First-principles data

When one Pt atom on free-standing graphene with a divacancy whose 4 rim atoms are replaced by N is calculated with HSE06+rVV10 on r2SCAN+rVV10 geometries (remark: the same calculation in r2SCAN+rVV10 missed its lab check), the binding energy (at its deepest site, against the free atom, positive if bound) is 8.02 eV and the energy relative to an adatom on the pristine sheet (at its deepest site) is -6.42 eV.

When layered hexagonal (held flat) AlN with Sc on 8.33% of the cation sites (clamped to the wurtzite phase's (0001) plane at +3% biaxial strain, one quasi-random Al44Sc4N48 cell) is calculated with HSE06 on r2SCAN+rVV10 geometries (remark: not checked against measurements), the highest filled level relative to the wurtzite film's (aligned at the anions) is 1.04 eV and the lowest empty level relative to the wurtzite film's (aligned at the anions) is 0.15 eV.

When a Sb(Al) center in CuAu-ordered Ga0.5Al0.5As (P-4m2) (atomically ordered alloy) is calculated with DD-RSH-CAM, the zero phonon line (electron capture at charge +2) is 1.04 eV, the relaxation energy (electron capture at charge +2) is 0.22 eV, the mean phonon energy (electron capture at charge +2) is 28 meV, the lower bound on the Huang Rhys factor (electron capture at charge +2) is 7.7, the classical barrier to nonradiative capture (electron capture at charge +2) is 0.79 eV and the emission peak if radiative (electron capture at charge +2) is 0.83 eV.

We ran r2SCAN meta-GGA on a Zn atom (neighbours O at 1.91, 2.00 and 2.08 Å; nearest metal Ga at 2.77 Å; 3.38 Å from the defect) at an O vacancy holding one H (charge 0; as H on metal; the missing O was bonded to 3 Ga; nearest metals Ga at 1.8 Å, Ga at 1.9 Å, Ga at 2.8 Å, Ga at 2.9 Å and Zn at 3.4 Å) in a-Ga-Zn-O (cation ratio Ga:Zn = 5:1) (remark: a learned potential made the glass; the structure isn't a minimum in HSE06; this form is never the stable one in HSE06) and found that its net s spin on the atom (in its PAW sphere) is 0.061 electrons, its net p spin on the atom (in its PAW sphere) is 0.051 electrons and its net d spin on the atom (in its PAW sphere) is 0.006 electrons.

When CH3C(CH)OH adsorbed on Mo(110) is calculated with rev-vdW-DF2, the O-H bond length within the adsorbate is 0.98 Å.

We ran harmonic transition-state theory on RPBE//rev-vdW-DF2 on the reaction SiBr2CH3* → SiBrCH3* + Br* on Si-terminated tetragonal WSi2(112) (remark: no saddle, as the path falls straight to the products) and found that its log10 of the forward rate constant in s⁻¹ (200 °C) is 4.6, its log10 of the forward rate constant in s⁻¹ (300 °C) is 5.9, its log10 of the forward rate constant in s⁻¹ (400 °C) is 6.9 and its log10 of the backward rate constant in s⁻¹ (300 °C, per site at unit coverages) is 3.6.

We ran DFT (PBEsol) on C impurity at the fcc Rh Σ9 (221)[1-10] symmetric tilt GB (with 1.15 solute atoms per square nanometre) (remark: the same calculation in r2SCAN missed its lab check) and found that its segregation energy from its most stable site in bulk Rh (negative if bound) (most stable site) is -0.65 eV.

We ran r2SCAN-D4//ωB97X-D3(BJ) on the gas-phase dissociation Si(vinyl)F2 → SiF2 + C2H3 (remark: not checked against measurements) and found that its bond dissociation energy at 0 K is 2.24 eV.

When the electron-induced dipolar dissociation of gaseous CFBr2 into Br⁻ and CFBr⁺ is calculated with ωB97M-V//ωB97X-D3(BJ) (remark: not checked against measurements), the thermochemical threshold energy at 0 K is 8.41 eV.

We ran RPBE on r2SCAN+rVV10 geometries on a shorted capacitor of wurtzite Al0.67Sc0.33N (0001) between Al(111) electrodes (8 cation planes thick, ordered alloy with zigzag chains of the rarer cation, fcc Al strained to fit the film, abrupt single-domain model, with 1 N added for each outermost cation at its top interface, polarized toward the top interface) (remark: not checked against measurements; an electrode reconstructed; an electrode reconstructed in the reference capacitor; includes any change in the interface's reconstruction) and found that its energy change from the stoichiometric interface (relative to N2 at 0 K, uncorrected) is -1.73 eV per N added.

When the gas-phase reaction YCp2(nPr) → YCp2 + nPr is calculated with a collision-limit estimate on PBE0-D3(BJ) (remark: not checked against measurements), the log10 of an upper bound on the high-pressure rate constant in s⁻¹ (200 °C) is -9.6, the log10 of an upper bound on the high-pressure rate constant in s⁻¹ (300 °C) is -4.4 and the log10 of an upper bound on the high-pressure rate constant in s⁻¹ (400 °C) is -0.7.

When an O vacancy holding one H (charge 0; as H on metal; the missing O was bonded to 1 In and 2 Ga; nearest metals Ga at 1.6 Å, In at 2.1 Å, Ga at 2.4 Å, In at 3.5 Å and Zn at 3.5 Å) in amorphous InGaZnO4 of low density (5.53 g/cm³) is calculated with HSE06 hybrid DFT (remark: not checked against measurements; a learned potential made the glass), the energy relative to the mean of the two neighbouring charge states (positive if this form is never stable) is 0.91 eV.

We ran r2SCAN+rVV10//rev-vdW-DF2 on the reaction C6H6* → cyclo[CCHCHCHCHCH]* + H* on Al-terminated Al3Ti(110) (remark: the same calculation in rev-vdW-DF2 missed its lab check) and found that its activation barrier from the adsorbed reactant is 1.45 eV and its energy of the transition state relative to the gas-phase reactant is 0.93 eV.

We ran r2SCAN meta-GGA on an extra Ni atom in amorphous CaMgSi2O6 (charge -1, mean over cells' lowest sites) (remark: this method missed its lab check; a learned potential made the glass) and found that its distance from Ni to its nearest atom is 1.85 Å.

When PtPb4 (P4/nbm) (r2SCAN structure) is calculated with r2SCAN with spin–orbit coupling, the mean Fermi velocity is 5.63 ×10⁵ m/s.

We ran HSE06 on r2SCAN geometries on an O atom (bonded to 3 In and 1 Zn at 1.93 to 2.15 Å) in a-In–Ga–Zn–O with cation ratio In:Ga:Zn = 3:1:2 (undefected host, quenched structure no. 7) (remark: such values missed their lab check; a learned potential made the glass; the sign means little, as η is near 1) and found that its quadrupole coupling C_Q of ¹⁷O is 0.34 MHz.